Computed values

Ir2Co3PtAl2 in Pmmm | DFT (PBEsol) | volume: 12.7 Å³ per atom
Sr<sub>3</sub>Sc<sub>2</sub>Cr<sub>2</sub>As<sub>2</sub>O<sub>5</sub> in I4/mmm, #139 | r2SCAN meta-GGA | DOS near E<sub>F</sub> (about ±0.4 eV): 0.245 states/eV per atom | largest on-site spin moment: 3.229 μ_B